With AM05, we obtain for Zn2Cd2MgSr in P-3m1 a formation energy of -0.15 eV per atom.
Calculations on ZnAu2Sn in Fm-3m with r2SCAN yield a formation energy of 0.04 eV per atom.
Calculations on InZnHfSc in P4mm with PBEsol yield a formation energy of -0.31 eV per atom.
Calculations on Li2KAs in R3m with PET-OMat-S (machine-learned potential) yield a formation energy of -0.58 eV per atom.